A vacancy of Zn in InGaZnO4 [P2/m] (Ga and Zn ordered in rows, charge -1, spin 1/2, about Cs symmetry, nucleus: In with 6 O at 2.13 to 2.23 Å, 2.21 Å from the atom with the most spin, mean of 2 alike) was studied in DD-PBE0 on HSE06 geometries (remark: this charge is never the stable one; the isotropic part lacks core polarization), where its A_iso(¹¹⁵In) equals -169 MHz and its ¹¹⁵In anisotropic HF coupling A_aniso (A∥ = A_iso + 2A_aniso) equals 1.33 MHz.

Within PBEsol on HSE06 geometries, Mn_In in c-indium(III) oxide (charge +1, spin 3/2, on the In site with 6 O at a mean 2.18 Å, about S6 symmetry, nucleus: In with 6 O at 2.12 to 2.28 Å, 3.31 Å from the atom with the most spin, mean of 6 alike) (remark: the isotropic part lacks core polarization) is found to have an A_iso(¹¹⁵In) of 46.3 MHz and a ¹¹⁵In anisotropic HF coupling A_aniso (A∥ = A_iso + 2A_aniso) of 1.88 MHz.